Computed values

CdZn7O8 in Amm2 was studied in DFT (r2SCAN), where its cell parameter a equals 6.597 angstrom, its b-axis length equals 7.791 angstrom and its unit-cell parameter c equals 7.989 angstrom.
Within hybrid DFT (HSE06), copper on the palladium site (Cu_Pd) (site 2 of 2) in Pd3CaBa2O6 in Fmmm, no. 69 (substituted fraction x = 1/6) is found to have a cell parameter a of 8.678 angstrom, a b-axis length of 11.54 angstrom, a unit-cell parameter c of 14.98 angstrom, an average distance from the impurity site to the 4 nearest atoms of 1.973 angstrom and a volumetric strain based on volume per atom of -0.841 %.
Within DFT (r2SCAN), Ta substituting for W in Ba2ZnWO6 in Fm-3m (1 in 4) is found to have a cell parameter a of 8.144 angstrom, an average distance from the impurity site to the 6 nearest atoms of 1.996 angstrom and a volumetric strain based on volume per atom of 0.256 %.
Within DFT (r2SCAN), NiBaSi in P4/nmm, no. 129 is found to have a cell parameter a of 4.039 angstrom, a unit-cell parameter c of 9.977 angstrom, a crystallographic density D_x of 4.572 g/cm3, an average distance from each atom to its closest neighbor of 2.638 angstrom and a shortest interatomic contact of 2.277 angstrom.
Within DFT (r2SCAN), Ag2Cs3Cl3Br2 in Fmmm, no. 69 is found to have a cell parameter a of 7.367 angstrom, a b-axis length of 7.369 angstrom and a unit-cell parameter c of 27.44 angstrom.
ordered Cs0.5K0.5CdP in P-3m1, no. 164 was studied in DFT (r2SCAN), where its cell parameter a equals 4.417 angstrom and its unit-cell parameter c equals 10.74 angstrom.
ReMo3S6Se2 in Imm2, no. 44 was studied in r2SCAN+D3(BJ), where its cell parameter a equals 3.213 angstrom, its b-axis length equals 24.98 angstrom and its unit-cell parameter c equals 5.559 angstrom.
Gallium on the lead site (Ga_Pb) (site 1 of 5) in Sn2Pb5S5Se2 in Cm, no. 8 (substituted fraction x = 1/15) was studied in DFT (r2SCAN), where its cell parameter a equals 7.297 angstrom, its b-axis length equals 4.217 angstrom, its unit-cell parameter c equals 24.36 angstrom and its volumetric strain based on volume per atom equals -0.665 %.
Platinum on the rhodium site (Pt_Rh) in RhYF6 in R-3, no. 148 (substituted fraction x = 1/4) was studied in DFT (r2SCAN), where its cell parameter a equals 5.241 angstrom, its unit-cell parameter c equals 14.75 angstrom, its average distance from the impurity site to the 6 nearest atoms equals 2.059 angstrom and its volumetric strain based on volume per atom equals 0.594 %.
Silver on the cobalt site (Ag_Co) in CoUBa2O6 in Fm-3m, no. 225 (substituted fraction x = 1/4) was studied in DFT (PBEsol), where its cell parameter a equals 8.360 angstrom, its average distance from the impurity site to the 6 nearest atoms equals 2.219 angstrom and its volumetric strain based on volume per atom equals 3.335 %.
CoAuO2 in P6_3/mmc, no. 194 was studied in DFT (r2SCAN), where its cell parameter a equals 2.882 angstrom and its unit-cell parameter c equals 12.18 angstrom.
Within DFT (r2SCAN), arsenic on the selenium site (As_Se) (site 1 of 7) in Zn2Cd5Se7 in Cm, no. 8 (substituted fraction x = 1/21) is found to have a cell parameter a of 7.310 angstrom, a b-axis length of 4.220 angstrom, a unit-cell parameter c of 24.63 angstrom, an average distance from the impurity site to the 4 nearest atoms of 2.580 angstrom and a volumetric strain based on volume per atom of -0.167 %.
ZrHf2C2 in R-3m, no. 166 was studied in DFT (r2SCAN), where its cell parameter a equals 3.308 angstrom and its unit-cell parameter c equals 24.05 angstrom.
Mercury on the zinc site (Hg_Zn) in Zn2Au2Ba3P4 in P-3m1, no. 164 (substituted fraction x = 1/8) was studied in DFT (r2SCAN), where its cell parameter a equals 4.336 angstrom, its unit-cell parameter c equals 16.56 angstrom, its average distance from the impurity site to the 4 nearest atoms equals 2.678 angstrom and its volumetric strain based on volume per atom equals 0.699 %.
Within DFT (PBEsol), yttrium on the neodymium site (Y_Nd) in Pt5Nd in P6/mmm, no. 191 (substituted fraction x = 1/6) is found to have a cell parameter a of 5.333 angstrom, a unit-cell parameter c of 4.376 angstrom, an average distance from the impurity site to the 18 nearest atoms of 3.315 angstrom and a volumetric strain based on volume per atom of -0.176 %.
Within DFT (r2SCAN), indium on the silicon site (In_Si) in Ga3Ba2Si in Fmmm, no. 69 (substituted fraction x = 1/4) is found to have a cell parameter a of 8.754 angstrom, a b-axis length of 10.29 angstrom, a unit-cell parameter c of 15.23 angstrom, an average distance from the impurity site to the 3 nearest atoms of 2.644 angstrom and a volumetric strain based on volume per atom of 2.603 %.